Calculated properties

In the lab, DyVO4 (I41/amd) shows an ordered moment of 9 μB (for Dy, 1.85 K). r²SCAN gives DyVO4 (space group I41/amd) a maximum atom-resolved spin moment of 4.919 Bohr magnetons.